Computed values

Formula & Symmetry & Case & Method & ΔE_f [eV] \\
\hline
Ni4AuAgIn6 & P2/m & neutral Ni vacancy (site 2 of 4), 36-atom cell, from the pure elements & DFT (r2SCAN) & 0.86 \\
BiGaSb₂Te₆ & P1, #1 & neutral Te on the Sb site (site 2 of 2), relative to the pure elements, supercell of 30 atoms & rVV10 & 0.57 \\
Ge₃Si₂Sn & P2₁, #4 & neutral Sn on the Ge site (next to 1 Si and 3 Sn), relative to the pure elements, supercell of 24 atoms & DFT (r2SCAN) & 0.62 \\
AgIn₁₂Mg₃ & P4/mmm, #123 & neutral Mg-site vacancy (site 1 of 2), relative to the pure elements, supercell of 32 atoms & PET-OMat-S (machine-learned potential) & 0.45 \\